Computed values

DFT-HSE06 run on Sr4SiGe3 (Pmm2), As substituting for Ge (site 3 of 3), 1 in 12 finished: N(E) within ~0.4 eV of EF = 0.339 states/eV per atom
DFT-r2SCAN run on C1 Hf1 S1 Zr1 (P6₃mc), V_{Hf}[0], 32-atom cell finished: N(E) within ~0.4 eV of EF = 0.241 states/eV per atom
HISS run on ordered Hf₀.₂₅Zr₀.₇₅ (Pmm2), V_{Zr}[0] (site 3 of 3), 32-atom cell finished: N(E) within ~0.4 eV of EF = 0.601 states/eV per atom
DFT-r2SCAN run on Al1 Hf1 Pd5 (P4/mmm), Pt_{Pd} (12-fold site), 1 in 20 finished: N(E) within ~0.4 eV of EF = 0.191 states/eV per atom